{"compound": "pristine (111) facet of Ag", "system": "ordered monolayer of the carboxylic acid C19H38O2 (R-COOH → RCOO* + ½ H2, R = octadecyl), Γ = 3.97 molecules nm⁻², 2/cell", "method": "BEEF-vdW on rev-vdW-DF2 geometries", "remark": "this kind of calculation missed its lab check; such changes were mostly too negative", "work function shift relative to the uncoated surface [eV]": 0.03}
{"compound": "pristine (111) facet of Cu", "system": "ordered monolayer of the phosphonic acid C10H6F17O3P (R-PO(OH)2 → RPO3* + H2, R = 1H,1H,2H,2H-perfluorodecyl), Γ = 3.04 molecules nm⁻², 1/cell", "method": "rev-vdW-DF2", "remark": "this kind of calculation missed its lab check; such changes were mostly too negative", "work function shift relative to the uncoated surface [eV]": 1.21}
{"compound": "bare Mo(110)", "system": "ordered monolayer of the phosphonic acid C4H11O3P (R-PO(OH)2 → RPO3H* + ½ H2, R = butyl), 4.09 molecules per nm², 2 per cell", "method": "rev-vdW-DF2", "remark": "this kind of calculation missed its lab check; such changes were mostly too negative", "work function shift relative to the uncoated surface [eV]": -2.62}
{"compound": "anatase-type TiO2 with a clean exposed (101) plane", "system": "ordered monolayer of the thiol C4H10S (R-SH → RS* + H*, R = butyl, H* on a surface anion), Γ = 3.45 molecules nm⁻², 2/cell", "method": "BEEF-vdW on rev-vdW-DF2 geometries", "remark": "this kind of calculation missed its lab check; such changes were mostly too negative; protons moved, so the layer isn't quite the equation's product", "ΔWF upon coating (vacuum-level offset, band bending not included) [eV]": -1.13}